Calculated properties

PBE predicts that SrZrO3 (Pm-3m) (constrained to the SrTiO3 lattice) has an orientationally averaged effective hole mass (harmonic average) of 0.575 m₀.